Simulation summary

According to MS1, Y6In2C in Fm-3m has an average DOS within approximately ±0.4 eV of the Fermi level of 0.673 states/eV per atom.
At the DFT (r2SCAN) level, Sb_Ir (site 2 of 2) in FeIr3 in P4/mmm, No. 123 (substituted fraction x = 1/24) (remark: doubtful) shows a total spin magnetic moment of the cell of 0.776 Bohr magnetons.
According to DFT (r2SCAN), Ti8Mn2Co3Rh3 in I4/mmm, No. 139 (remark: doubtful: it includes the strain energy of another functional's geometry) has a formation energy from the elements of -0.51 eV/atom.
According to rev-vdW-DF2, NbTi2SnS8 in C2, No. 5 (remark: doubtful: it includes the strain energy of another functional's geometry) has a formation energy from the elements of -1.09 eV/atom.
According to DFT-PBEsol, neutral Ga_Sb in Ti7Nb3Ga3Sb3 in P-62m, No. 189 (32-atom cell, chemical potentials of the pure elements) has a formation enthalpy of 0.17 eV.
At the vdW-DF2 level, Sn substituting for Ga (4-fold site) in La2Au4AgGa3 in C222 (1 in 9) (remark: doubtful: it includes the strain energy of another functional's geometry) shows a substitution energy E_sub of 0.04 eV.
According to optB88-vdW, a neutral Te vacancy in In2AlTe4 in I-42m (28-atom cell, from the pure elements) has a formation enthalpy of 0.78 eV.
According to DFT (r2SCAN), zirconium monosulfide in P4/nmm, No. 129 has an average DOS within approximately ±0.4 eV of the Fermi level of 0.585 states/eV per atom.